DFT results

SOGGA predicts that CdAlGaSe3Te (space group P1) (biaxially strained by +3% in the (100) plane) has a computed band gap of 1.46 eV. HISS gives Be2Mg2STe3 (space group Pmm2) a computed band gap of 2.66 eV. rSCAN predicts that RhNi2Al3 (space group P4/mmm) has a computed band gap of 0.00 eV. Measurements on BaO (phase not stated) find a band gap of 3.8 eV (123 to 303 K). DFT-HSE06 predicts that BaO (space group F-43m) has a computed band gap of 3.58 eV. r²SCAN+rVV10 predicts that LaLu2Ga2 (space group I4/mmm) has a computed band gap of 0.00 eV. DFT (LDA) predicts that KNaZn2P2 (space group P4mm) (fixed RbNaZn2P2 cell) has a computed band gap of 0.53 eV. DFT-HSE06 predicts that V6Sn2O (space group P-3m1) (on the lattice of Ti6Sn2O) has a computed band gap of 0.00 eV. revTPSS gives Mg2Cd4SeSTe4 (space group Cm) a computed band gap of 1.03 eV. DFT-HSE06 gives CuSnBi (space group P6_3mc) (at p = 4 GPa) (remark: doubtful: it relaxed to a cell whose proportions differ from the given one's by over 8%) a computed band gap of 0.00 eV. DD-r²SCANH predicts that LaYCN2O2 (space group P3m1) has a computed band gap of 5.94 eV. BEEF-vdW gives Au2CuSbSe4 (space group I-42m) a computed band gap of 0.00 eV. M05 gives Pb3SrTa2O9 (space group P6_3/m) a computed band gap of 4.42 eV. WC gives lead metaniobate (space group C2/m) (biaxially strained by -1.5% in the (001) plane) a computed band gap of 2.67 eV. Measurements on SiO2 (α-quartz, P3121) find a band gap of 8.9 eV. HSE12s gives moganite (SiO2) (space group C2/c) a computed band gap of 8.05 eV. DFT-HSE06 predicts that NbPdCu4 (space group F-43m) has a computed band gap of 0.00 eV. DFT-HSE06 gives MgHgZn2S4 (space group I-42m) (fixed MgHgZn2Se4 cell) a computed band gap of 2.14 eV. CAM-B3LYP gives ordered PbS0.6Se0.4 (space group R-3m) (under uniaxial strain of -1.5% in the [0001] direction) a computed band gap of 3.08 eV. rVV10 predicts that Ge5SnS5Te (space group P3m1) ((0001) in-plane biaxial strain of -3.6%, no out-of-plane cell relaxation) has a computed band gap of 0.00 eV. BEEF-vdW gives ScHfTaO6 (space group P4_2nm) (under uniaxial strain of +3% in the [100] direction) a computed band gap of 3.47 eV. Measurements on unstrained BP (zinc blende, F-43m) find a band gap of 2.0 eV. GFN1-xTB (tight binding) gives wurtzite BP (space group P63mc) (-1.6% uniaxial strain along [0001]) a computed band gap of 2.56 eV. BEEF-vdW gives InAuAs2 (space group P2/m) a computed band gap of 0.00 eV. r²SCANh+SOC predicts that Cs3RbPb4I12 (space group Pm) has a computed band gap of 2.59 eV. HISS predicts that monoclinic aluminum niobate has a computed band gap of 6.06 eV. r²SCANh gives RbLaSSe (space group R3m) (fixed CsLaSSe cell) a computed band gap of 3.29 eV. WC gives CaPtPb2O6 (space group Cmmm) (under uniaxial strain of +4.5% in the [100] direction) a computed band gap of 0.00 eV. DFT (LDA) predicts that SrNiSi (space group P4/nmm) has a computed band gap of 0.00 eV. PBE0 gives NaCN (space group Cc) a computed band gap of 7.55 eV. DFT-HSE06 gives Cd2Sn2SSe2Te (space group Pmm2) a computed band gap of 0.00 eV. PBEsol+SOC predicts that Fe2AgAl3 (space group P4/mmm) has a computed band gap of 0.00 eV. DFT-HSE06 gives ordered Ta0.5Nb0.5W (space group Pm) a computed band gap of 0.00 eV. HISS predicts that Ca4MgTe5 (space group Immm) (biaxially strained by +2% in the (001) plane) has a computed band gap of 2.73 eV. DFT-HSE06 predicts that Ga4Al3Sb4As3 (space group R3m) has a computed band gap of 0.33 eV.